Compound  Symmetry  System  Theory  Remark  Theoretical bandgap energy [eV]  observed
Ti5Cr  P4/mmm, tetragonal  -  r2SCAN+rVV10  -  0.00  -
Ba2MgCd3Sb4  C222, orthorhombic  -  HSE06  -  0.15  -
Hf3TiGe2  Fmm2, orthorhombic  -  HSE06  -  0.00  -
ZrC2  P6/mmm, hexagonal  constrained to the ZrB2 lattice  r2SCAN  -  0.00  -
L12 ZrRh3  -  +2.4% (111) biaxial strain  HSE06  -  0.00  -
Sc2Al3AgSe8  Imm2, orthorhombic  -  r2SCAN+D3(BJ)-ATM  -  0.79  -
LaSc2Ga3  P4/mmm, tetragonal  -1.6% (001) biaxial strain  HISS  -  0.00  -
Cu2SiS3  Imm2  -  LDA  -  0.18  Cu2SiS3 (phase not stated): band gap 2.56 eV
Pb5Ge2S5Se2  R3m, rhombohedral  constrained to the Pb5Sn2S5Se2 lattice  r2SCAN  -  0.84  -
SrGa5  P6/mmm, hexagonal  -  HSE06  -  0.00  -
GaAl2BSb4  Pmm2  -  SOGGA11-X  -  2.12  -
InSiTe3  P-31m, trigonal  -1.6% [1-100] uniaxial strain  rVV10  doubtful: the gap is so narrow that the bands may be crossed or inverted  0.12  -